Simulation summary

At the PBE0-D3(BJ) level, gaseous MoHCl3(thf)2 (thf: tetrahydrofuran) shows a q_Bader(Mo), central atom of 1.89 e.